Simulation summary

titanium monosilicide (space group #62), freestanding [001]-oriented nanowire, 1.06 nm in diameter,, 30 atoms per repeat, as Ti15Si15, 300 K, current along the wire by DFT-r2SCAN (remark: not checked against measurements; magnetic here, unlike the bulk, perhaps spuriously; another spin state competes) => Sharvin conductance at a Fermi-level offset of -0.2 eV 3.14 G₀, Sharvin conductance at a Fermi-level offset of -0.1 eV 3.04 G₀, Sharvin conductance at a Fermi-level offset of +0.1 eV 2.67 G₀, Sharvin conductance at a Fermi-level offset of +0.2 eV 2.98 G₀
Ge(100)-(2×1), with one OH and one H on each dimer, and every OH on the same side of the row, C atom (in C5H2F6O2; bonded to H and 2 C) of reacted hexafluoroacetylacetone (enol) (turned into C5H3F6O3 (with OH from the slab, on Ge)), coverage 0.78 per nm² by PBEsol ΔSCF on r2SCAN+rVV10 geometries (remark: its lab check passed, but had no case like this; other products may be lower) => C 1s BE (vs. E<sub>vac</sub> of the adsorbate-free surface, one-point calibration to experiment) 289.49 eV
bixbyite indium oxide (space group #206), nitrogen–vacancy complex (N<sub>O</sub>–V<sub>In</sub>), charge 0, spin 1, on the In site with 6 O at a mean 2.19 Å, about C1 symmetry, nucleus: O with 1 N at 1.24 Å, 1.24 Å from the atom with the most spin by DFT-HSE06 => ¹⁷O A-tensor eigenvalue of smallest magnitude 23.5 MHz, ¹⁷O HFC principal value A<sub>ii</sub> (second largest in magnitude) -54.0 MHz, ¹⁷O HFC principal value A<sub>ii</sub> (greatest in magnitude) -56.6 MHz, core contribution to the ¹⁷O Fermi contact term 42.7 MHz
nickel disilicide (space group #225), diffusion of interstitial lithium by DFT-r2SCAN => QTAIM (Bader) net atomic charge of Li at the saddle point 0.82 e, transition-state lithium magnetic moment 0 Bohr magnetons, relaxation volume ΔV<sub>rel</sub> at the transition state 12.2 Å³, shortest Li-Ni interatomic distance at the saddle point 2.26 Å, shortest Li-Si interatomic distance at the saddle point 2.29 Å
monoclinic zirconia, carbon–lanthanum complex (C<sub>O</sub>–La<sub>Zr</sub>), in its lowest form at each charge by DFT-HSE06 (remark: not checked against measurements) => formation energy change ΔE<sub>form</sub> at the VBM for defect charge +3 and a -1.5% hydrostatic change in cell volume 205 meV, formation energy change ΔE<sub>form</sub> at the VBM for defect charge +3 and a +1.5% hydrostatic change in cell volume -287 meV, strain-induced shift in formation energy under +2% in-plane biaxial strain on (001), q = +3, E<sub>F</sub> = E<sub>VBM</sub> -638 meV, change in defect formation energy at -1% strain under uniaxial stress along [100], charge state +3, Fermi level at the VBM -21 meV, change in defect formation energy at +1% strain under uniaxial stress along [100], charge state +3, Fermi level at the VBM -1 meV
gaseous AlMe2(OEt), name: ethoxodimethylaluminium by binary-encounter-Bethe (BEB) theory on G0W0 levels//ωB97X-D3(BJ) (remark: not checked against measurements) => electron impact energy at maximum σ<sub>ion</sub> 72 eV
rhodium aluminide (space group #221), bromine at an interstitial site, most stable site, Br next to 2 Al and 4 Rh by DFT-r2SCAN => minimum Br-Al distance 2.19 Å, minimum Br-Rh distance 2.28 Å, distance between the Br atom and the closest Al site of the perfect lattice 1.55 Å
LaF<sub>3</sub> (0001) surface, ligand transfer F* + BCl3 → Cl* + BFCl2, which hands Cl to a top La atom (originally bonded to 9 F; already with 2 Cl in place of as many F), 1.33 nm² cell by r2SCAN+rVV10 (remark: other bonds change too) => Cl-La distance of the newly formed bond in the product 3.08 Å
amorphous ternary oxide containing indium and gallium in a mole ratio of 3 to 1, In atom (neighbours O at 2.08, 2.09, 2.11, 2.19 and 2.26 Å; nearest metal In at 3.16 Å; 2.41 Å from the defect) at interstitial H (charge +1; as a hydroxyl; nearest metals In at 2.4 Å, In at 2.4 Å, In at 2.8 Å, In at 2.9 Å and In at 2.9 Å) by LAK ΔSCF on r2SCAN geometries (remark: not checked against measurements; a learned potential made the glass; without the cell's charged background, about 0.2 eV higher per unit of positive charge) => In 3d XPS binding energy shift vs. the mean over In atoms in the defect-free film 0.28 eV
N substituting for O, with H added, near the a-Al<sub>2</sub>O<sub>3</sub>/a-In<sub>3</sub>GaZn<sub>2</sub>O<sub>8</sub> interface, 2.4 Å into the amorphous In3GaZn2O8 from interface 1 by DFT-r2SCAN (remark: one site in one model; includes a wider rearrangement of the stack; the passivant doesn't stay bonded at the defect; not checked against measurements) => energy gain on capture of a free H atom (positive if bound) without change of the charge state +1 4.05 eV
gaseous AlCl2(SMe), name: dichloro(methanethiolato)aluminium by binary-encounter-Bethe (BEB) theory on G0W0 levels//ωB97X-D3(BJ) (remark: not checked against measurements) => electron collisional ionisation rate coefficient in a Maxwellian plasma with kT_e = 2 eV 3.7e-16 m³/s, electron collisional ionisation rate coefficient in a Maxwellian plasma with kT_e = 3 eV 3.3e-15 m³/s, electron collisional ionisation rate coefficient in a Maxwellian plasma with kT_e = 5 eV 2.3e-14 m³/s, electron collisional ionisation rate coefficient in a Maxwellian plasma with kT_e = 10 eV 1.2e-13 m³/s
a shorted capacitor of polar (Pca21) Hf0.5Zr0.5O2 (001) on Ti-ended TiN(111) and under Pd(111), 8 cation planes thick, ordered alloy, rock-salt TiN and fcc Pd strained to fit the film, abrupt single-domain model, polarization counted from cubic fluorite by PBEsol on r2SCAN+rVV10 geometries (remark: not checked against measurements; the top electrode is strained by up to 5.4%) => Φ<sub>Bn</sub>(P↑) − Φ<sub>Bn</sub>(P↓), averaged over both interfaces 0.94 eV, energy difference between polarization states (up minus down) -2.04 J m⁻²
the aqueous oxidation of the Ge-Si bond of Ge(SiH3)2(OH)-SiH3 (a cluster model of SiGe) by H2O2 with HCl, 3 further explicit waters, etchant at 1 mol/L, its parts already together, multistep oxidation by PBE0-D3(BJ)/SMD//B3LYP-D4 (remark: this method missed its lab check) => product-complex free energy at 25 °C, referenced to the free reactants -424.9 kJ/mol
amorphous ternary oxide containing gallium and zinc in a mole ratio of 1 to 5, O atom (bonded to 1 Ga and 2 Zn at 1.85 to 1.98 Å), defect-free, quenched sample 3 by LAK on r2SCAN geometries (remark: such values missed their lab check; a learned potential made the glass) => ¹⁷O NMR quadrupolar coupling parameter C_Q 4.51 MHz
clean Co(0001), reaction TiCl3* → TiCl2* + Cl* (further dissociation; following TiCl4 → TiCl3* + Cl*; the grafted Ti is bonded to seven Co of the surface), 0.84 nm² cell by RPBE//r2SCAN+rVV10 (remark: not checked against measurements) => ΔE‡ 0.54 eV, E<sub>a</sub>,rev 0.11 eV
WSi<sub>2</sub>(112) surface reaction WO<sub>2</sub>Cl<sub>2</sub>* → WO<sub>2</sub>Cl* + Cl* (tetragonal structure, Si-terminated slab, 14.5 at./nm² of preadsorbed Si), 1.24 nm² cell by r2SCAN+rVV10//rev-vdW-DF2 (remark: the same calculation in rev-vdW-DF2 missed its lab check on clean surfaces' barriers; the surface itself rearranges; the search may have missed a lower arrangement of the layer) => forward activation barrier from the adsorbed reactant 0.14 eV
MgO (space group Fm-3m), Li on Mg's site next to Na on Mg's site, in its lowest form at each charge by HSEsol (remark: the pair may not be bound; not checked against measurements) => charge-state -2 relaxation volume, Fermi level pinned to the valence band edge 7.1 Å³, trace of the relaxation volume tensor for q = -2, E<sub>F</sub> at the CBM -13.2 Å³, minimum dE_f/dε over defect orientations for biaxial tensile strain in the (001) plane, q = -2, E<sub>F</sub> at the VBM -113 meV/%, (dE_f/dε_∥)_max over orientations, (001) biaxial strain, tension positive, q = -2, E<sub>F</sub> = E<sub>VBM</sub> -104 meV/%, rate of change of the formation energy with uniaxial-stress tensile strain along [110], q = -2, Fermi energy at the valence band edge, lowest value over orientations -57 meV/%, formation energy change per unit tensile strain under [110] uniaxial stress, highest value over orientations, q = -2, E<sub>F</sub> at the valence band maximum -48 meV/%
*O<sub>3</sub> → *O<sub>2</sub> + *O on Rh(111) predosed with oxygen to 9.9 atoms nm⁻², 1.01 nm² cell by RPBE//rev-vdW-DF2 (remark: the layer rearranges into a higher form than its reference, and a lower one may exist; the saddle has no imaginary mode on a rigid slab; the search may have missed a lower arrangement of the layer) => activation energy of the reverse reaction from the separately adsorbed products 1.38 eV
outward diffusion of oxygen at the Ru/Si-terminated CsCl-type RuSi(110) surface, the most weakly bound atom of an adsorbed layer of 9.6 O atoms/nm² (7 per cell), with the others left on the surface, from its most stable site 2.15 to 4.3 Å deep to that up to 2.15 Å deep by rev-vdW-DF2 (remark: not checked against measurements; the layer reconstructs the surface, and other reconstructions may be lower; a whole plane shifted sideways, so it may depend on the slab's size; the saddle leads to a state with another adatom moved; not the effective barrier, as the route passes a lower minimum that would trap the atom) => energy of the saddle point relative to the starting site, without zero-point energy 0.69 eV
(Bi, Sc) co-substituted perovskite BaTiO<sub>3</sub> (4 Bi on Ba sites and 4 Sc on Ti sites per 8 formula units), one quasi-random cell, stress-free, space group Cc, pseudocubic axes a ≤ b ≤ c, single domain at 0 K and fixed strain by DFT (LDA) (remark: the same calculation in r2SCAN+rVV10 missed its lab check; the cell is polar, so this may be a frozen ferroelectric's response) => mean zero-frequency dielectric permittivity ε(0) 42.5, static k-value in the a direction 52.3, static dielectric constant along b 52.3, static relative permittivity along the c axis 23.1
amorphous ternary oxide containing gallium and zinc in a mole ratio of 1 to 1, O atom (bonded to 2 Ga and 1 Zn; 2.62 Å from the defect) at interstitial H (charge -1; as a hydroxyl; nearest metals Zn at 2.5 Å, Zn at 2.6 Å, Zn at 3.0 Å, Ga at 3.0 Å and Zn at 3.2 Å) by DFT-r2SCAN (remark: not checked against measurements; a learned potential made the glass; metals trap two of the electrons; without the cell's charged background, about 0.2 eV higher per unit of positive charge; with the core hole its sign may differ) => initial-state O 1s binding energy relative to the average for oxygen in the defect-free film 0.24 eV, initial-state O 1s core-level binding energy shift relative to the same atom in the defect-free structure 0.01 eV
amorphous ternary oxide containing indium and zinc in a mole ratio of 2 to 1, O atom (bonded to 2 In and 2 Zn; 3.15 Å from the defect) at interstitial H (charge -1; as H on metal; nearest metals In at 1.8 Å, In at 1.9 Å, Zn at 2.9 Å, In at 3.0 Å and In at 3.2 Å) by DFT-r2SCAN (remark: such values missed their lab check; a learned potential made the glass; usually not the lowest form at this charge) => ¹⁷O NMR quadrupolar coupling parameter C_Q -2.30 MHz, η<sub>Q</sub> 0.28
CH<sub>3</sub>CH<sub>2</sub>CH<sub>2</sub>CH* on Al-terminated Ni<sub>2</sub>Al<sub>3</sub>(10-11) by optB88-vdW//rev-vdW-DF2 (remark: the same calculation in rev-vdW-DF2 missed its lab check) => E<sub>form</sub> using CH<sub>4</sub> gas and H<sub>2</sub> gas as references 1.93 eV
clean Pd(111), surface Pd atom (bonded to 9 Pd, and to C of the adsorbate; 0.1 Å above the adsorbate-free surface's top heavy atom) beside intact adsorbed hexafluoroacetylacetone (enol), coverage 0.95 per nm² by r2SCAN on r2SCAN+rVV10 geometries => ground-state QTAIM charge of Pd 0.06 e, Bader charge of Pd with the core hole (hole charge included) 0.24 e